With PET-MAD-S 1.6 (machine-learned potential), we obtain for Cs2Pb2Cl3Br3 (space group P-4m2) ((001)-plane biaxial strain: +2%, cell clamped out of plane) an E_strain of 5.450 meV per atom and a ⟨σ_∥⟩ (tension positive) of 1.021 GPa.
With SevenNet-0 (machine-learned potential), we obtain for Sc2Mo4Al3C3 (space group Cmcm) (-0.8% (001) biaxial strain) an E_strain of 1.150 meV per atom and a ⟨σ_∥⟩ (tension positive) of -1.599 GPa.
Calculations on Re3Ir (space group I4/mmm) (+1% (001) biaxial strain) with MACE-MPA-0 (machine-learned potential) yield an E_strain of 5.361 meV per atom and a ⟨σ_∥⟩ (tension positive) of 5.710 GPa.
Calculations on CoSbS (cobalt antimony sulfide) (space group P213) (-0.8% (001) biaxial strain) with GGA-PBEsol yield an E_strain of 2.194 meV per atom and a ⟨σ_∥⟩ (tension positive) of -2.703 GPa.
Calculations on Al6Sb5As (space group Pm) (uniaxial strain ∥ [100]: +3%, transverse dimensions constant) with PET-MAD-S 1.6 (machine-learned potential) yield an E_strain of 7.885 meV per atom and a σ (uniaxial, tension positive) of 2.864 GPa.
Calculations on Ba3ZrTi2O9 (space group P4mm) (+2.25% (001) biaxial strain) with GGA-PBEsol yield an E_strain of 11.83 meV per atom and a ⟨σ_∥⟩ (tension positive) of 6.681 GPa.
With GGA-PBE, we obtain for Zn2SnGeO6 (space group R3) (-1% (0001) biaxial strain) an E_strain of 2.717 meV per atom and a ⟨σ_∥⟩ (tension positive) of -3.785 GPa.
With GGA-PBE, we obtain for a sheet of WMoO6 (+2.4% uniaxial strain along a shortest lattice vector) an E_strain of 4.988 meV per atom and a uniaxial stress as force per unit width (positive for tension) of 4.019 N/m.